- AlAg (No. 166), (112̄0) slab, film thickness 7.3 Å: PBE+D3(BJ) WF 4.41 eV